Calculated properties

- C2ZnN2S2 (space group P2_1/c, no. 14): HSE06+D3(BJ) conduction-band effective mass 0.89 m_0
- CaZn3SeTeS2 (space group Pmm2, no. 25): hybrid DFT (HSE06) conduction-band effective mass 0.22 m_0
- YSbO4 (space group I4_1/amd, no. 141): SOGGA conduction-band effective mass 0.39 m_0
- Al3NP2 (space group C222, no. 21): DFT (r2SCAN) conduction-band effective mass 0.25 m_0
- CaCd7O8 (space group P3m1, no. 156): vdW-DF2 (remark: doubtful: the gap is so narrow that the bands may be inverted) conduction-band effective mass 0.07 m_0
- BeAg2GeS4 (space group I-4, no. 82): mBEEF conduction-band effective mass 0.26 m_0
- K4Cu4Se3S (space group Imm2): DFT (r2SCAN) conduction-band effective mass 0.14 m_0
- TlGaSSe (space group P63mc): r2SCAN+D3(BJ) conduction-band effective mass 0.11 m_0